{"formula": "Bi2Te3-type In2Te3", "case": "point defect Sb_In, sublattice concentration 1/14", "xc": "HISS", "remark": "doubtful: the cells may differ in a second way, such as a distortion that only some of them made, so their differences needn't come from the stated change", "average DOS within approximately ±0.4 eV of the Fermi level [states/eV per atom]": 0.034}
{"formula": "TiRhCo2", "sg": "P4/mmm", "case": "neutral Ti-on-Rh antisite, 32-atom cell", "xc": "r2SCAN+rVV10", "average DOS within approximately ±0.4 eV of the Fermi level [states/eV per atom]": 1.075}
{"formula": "Hf2 Si1", "sg": "I4/mcm, tetragonal", "case": "point defect Nb_Hf, sublattice concentration 1/16", "xc": "PBEsol", "average DOS within approximately ±0.4 eV of the Fermi level [states/eV per atom]": 0.447}
{"formula": "Se2 Sn1 Te2 Ti1", "sg": "P2/m, monoclinic", "case": "point defect Sn_i^×, 24-atom host supercell", "xc": "LDA", "average DOS within approximately ±0.4 eV of the Fermi level [states/eV per atom]": 0.436}
{"formula": "D019 MoCo3", "case": "point defect Bi_Co, sublattice concentration 1/18", "xc": "PBEsol", "average DOS within approximately ±0.4 eV of the Fermi level [states/eV per atom]": 1.062, "total spin magnetic moment of the cell [μB]": 0.000, "max. atomic spin moment ms [μB]": 0.000}
{"formula": "Hf4 Mg1 S8", "sg": "C2/m, monoclinic", "case": "point defect Mg_Hf^× (site 1 of 2), 26-atom host supercell", "xc": "r²SCAN", "average DOS within approximately ±0.4 eV of the Fermi level [states/eV per atom]": 0.278}
{"formula": "ordered Ag4Al1.5Ga1.5", "sg": "Pm, monoclinic", "xc": "BLYP", "average DOS within approximately ±0.4 eV of the Fermi level [states/eV per atom]": 0.292}
{"formula": "Pt3 Se8 Sn1", "sg": "P-3m1, trigonal", "case": "point defect In_Pt (site 1 of 2), sublattice concentration 1/9", "xc": "r²SCAN", "average DOS within approximately ±0.4 eV of the Fermi level [states/eV per atom]": 0.150}
{"formula": "ordered Y4Ge2.5Sn0.5", "sg": "I-4, tetragonal", "case": "point defect Sb_Ge (site 1 of 2), sublattice concentration 1/10", "xc": "LDA", "average DOS within approximately ±0.4 eV of the Fermi level [states/eV per atom]": 0.556}
{"formula": "Hf3 Ir1 Mn2", "sg": "P4/mmm, tetragonal", "xc": "SCAN+rVV10", "average DOS within approximately ±0.4 eV of the Fermi level [states/eV per atom]": 0.684, "DOS spin polarization near EF [%]": -45.97, "max. atomic spin moment ms [μB]": 0.373}
{"formula": "Mn5Si3-type Zr5Si3", "sg": "P63/mcm", "case": "Bi substituting for Zr (8-fold site), 1 in 20", "xc": "MS-PBEl", "average DOS within approximately ±0.4 eV of the Fermi level [states/eV per atom]": 0.547}
{"formula": "IrCoCuSi", "sg": "F-43m", "case": "neutral Ir vacancy, 32-atom cell", "xc": "HSE06", "average DOS within approximately ±0.4 eV of the Fermi level [states/eV per atom]": 0.317}
{"formula": "As2 Ba2 Pt1", "sg": "C2/m, monoclinic", "case": "point defect Te_As (3-fold site), sublattice concentration 1/12", "xc": "r²SCAN", "average DOS within approximately ±0.4 eV of the Fermi level [states/eV per atom]": 0.372}
{"formula": "VNiGa", "sg": "I4mm", "xc": "r²SCAN", "average DOS within approximately ±0.4 eV of the Fermi level [states/eV per atom]": 0.689}
{"formula": "Al3 Sc4 Ti1", "sg": "P4/mmm, tetragonal", "case": "point defect Lu_Sc, sublattice concentration 1/16", "xc": "v2-sregTM", "average DOS within approximately ±0.4 eV of the Fermi level [states/eV per atom]": 0.693, "DOS spin polarization near EF [%]": 8.35, "total spin magnetic moment of the cell [μB]": 12.57, "max. atomic spin moment ms [μB]": 1.497}
{"formula": "ordered Zr0.5Ti0.5TaSi4", "sg": "Pmm2, orthorhombic", "case": "point defect Mn_Ti, sublattice concentration 1/4", "xc": "r2SCAN+rVV10", "average DOS within approximately ±0.4 eV of the Fermi level [states/eV per atom]": 0.351, "DOS spin polarization near EF [%]": -3.20, "total spin magnetic moment of the cell [μB]": 3.663, "max. atomic spin moment ms [μB]": 3.235}
{"formula": "ordered Hf0.5Zr0.5Al2", "sg": "F-43m, cubic", "case": "point defect Nb_Zr, sublattice concentration 1/4", "xc": "LAK", "average DOS within approximately ±0.4 eV of the Fermi level [states/eV per atom]": 0.364}
{"formula": "Ag1 Ni1 S4", "sg": "P2/c, monoclinic", "xc": "r2SCAN+rVV10", "average DOS within approximately ±0.4 eV of the Fermi level [states/eV per atom]": 0.559}
{"formula": "Al2 C2 Hf3 Ta1", "sg": "P3m1, trigonal", "case": "point defect C_i^×, 32-atom host supercell", "xc": "optB88-vdW", "average DOS within approximately ±0.4 eV of the Fermi level [states/eV per atom]": 0.332}
{"formula": "Ta2NbWS8", "sg": "P3m1", "case": "P substituting for S (site 4 of 8), 1 in 32", "xc": "GAM", "remark": "doubtful: the cells may differ in a second way, such as a distortion that only some of them made, so their differences needn't come from the stated change", "average DOS within approximately ±0.4 eV of the Fermi level [states/eV per atom]": 0.495}
{"formula": "Ba2Sr4MgIn", "sg": "P4mm", "xc": "HSE06", "average DOS within approximately ±0.4 eV of the Fermi level [states/eV per atom]": 0.845}
{"formula": "S5 Si1 Y6", "sg": "C2/m, monoclinic", "case": "point defect Se_S (site 2 of 3), 5% Se doping", "xc": "r²SCAN", "average DOS within approximately ±0.4 eV of the Fermi level [states/eV per atom]": 0.371}
{"formula": "ordered Ta0.5Nb0.5C", "sg": "R3m, rhombohedral", "case": "point defect v_Nb^×, 28-atom host supercell", "xc": "HSE06", "average DOS within approximately ±0.4 eV of the Fermi level [states/eV per atom]": 0.188}
{"formula": "Ca5 Zn3", "sg": "Fmmm, orthorhombic", "xc": "TASK", "average DOS within approximately ±0.4 eV of the Fermi level [states/eV per atom]": 0.709}
{"formula": "Ga1 Sb3 Zr2", "sg": "P-4m2, tetragonal", "case": "point defect Zr_Sb^× (9-fold site), 24-atom host supercell", "xc": "LDA", "average DOS within approximately ±0.4 eV of the Fermi level [states/eV per atom]": 0.561}
{"formula": "L12 CoPt3", "case": "point defect Fe_Co, sublattice concentration 1/8", "xc": "HSE06", "average DOS within approximately ±0.4 eV of the Fermi level [states/eV per atom]": 0.505, "DOS spin polarization near EF [%]": 2.50, "max. atomic spin moment ms [μB]": 3.758}
{"formula": "Mo3 Nb1", "sg": "Immm, orthorhombic", "xc": "r²SCAN", "average DOS within approximately ±0.4 eV of the Fermi level [states/eV per atom]": 0.498, "shear modulus (VRH average) [GPa]": 108.9, "Hill-averaged Young's modulus [GPa]": 285.2, "Poisson's ratio (Voigt–Reuss–Hill average)": 0.309, "longitudinal acoustic velocity (polycrystalline average) [km s⁻¹]": 6.344, "transverse acoustic velocity vT in polycrystalline form [km s⁻¹]": 3.333}
{"formula": "SrRu2IrGa4", "sg": "R-3m", "case": "neutral Sr interstitial, 32-atom cell", "xc": "HSE06", "average DOS within approximately ±0.4 eV of the Fermi level [states/eV per atom]": 0.385}
{"formula": "MnAl", "sg": "Pm-3m", "expt.": "MnAl (τ, P4/mmm): ordered moment 1.94 μB (for Mn)", "xc": "LDA", "average DOS within approximately ±0.4 eV of the Fermi level [states/eV per atom]": 1.158, "DOS spin polarization near EF [%]": -66.34, "max. atomic spin moment ms [μB]": 1.823}
{"formula": "Pt1 S4 Ti1", "sg": "P-3m1, trigonal", "xc": "r2SCAN+rVV10", "average DOS within approximately ±0.4 eV of the Fermi level [states/eV per atom]": 0.188}
{"formula": "Co1 Sn2 Y6", "sg": "P31m, trigonal", "xc": "HSE06", "average DOS within approximately ±0.4 eV of the Fermi level [states/eV per atom]": 0.912}
{"formula": "Nb1 Ru2 Zr1", "sg": "P4/mmm, tetragonal", "case": "point defect Ru_Zr^×, 32-atom host supercell", "xc": "HSE06", "average DOS within approximately ±0.4 eV of the Fermi level [states/eV per atom]": 0.343}